{"formula": "O vacancy with added 2 H near the interface of orthorhombic Hf0.5Zr0.5O2(100) on amorphous SiO2", "case": "0.7 Å into the orthorhombic Hf0.5Zr0.5O2 from interface 1", "xc": "r2SCAN", "remark": "one site in one model; the passivant doesn't stay bonded at the defect; its depth differs with its charge; not checked against measurements", "binding energy (positive if bound) relative to 2 separate atoms of interstitial H 6.2 Å into the orthorhombic Hf0.5Zr0.5O2 (Fermi level at the VBM of orthorhombic Hf0.5Zr0.5O2) [eV]": 0.48}